Formula; System; Functional; Remark; Result
dried amorphous SiO2 substrate with exposed, strained silicon sites and 1.4 × 10¹⁴ free OH groups per cm²; "Hf atom (in HfI4; bonded to 4 I, and to O of the surface) of reacted HfI4 (inserted into a surface Si-O bond), areal coverage of 0.69 per square nanometer"; HSE06 ΔSCF on r2SCAN+rVV10 geometries; "its lab check passed, but had no case like this; one small patch, and a learned potential made the glass; the surface is metastable, as it has a lower form; its calibration, in a metal, may not carry over; other products may be lower; less sure for a transition metal in a compound"; hafnium 4f7/2 ionisation energy referred to the adsorbate-free surface's vacuum level after calibration against a single measured line 22.77 eV
polar orthorhombic (Pca21) ZrO2 with Ge on 6.25% of the cation sites and uncompensated vacancies on 3.12% of the O sites; stress-free, one quasi-random Zr30Ge2O62 cell, single domain, axis 1 the long one and 3 along the polarization as counted from fluorite; PBEsol; not checked against measurements; "piezoelectric charge coefficient (d31) -4.1 pm/V; piezoelectric charge coefficient (d32) -4.8 pm/V; piezoelectric charge coefficient (d15) -9.0 pm/V; piezoelectric charge coefficient (d24) 9.2 pm/V"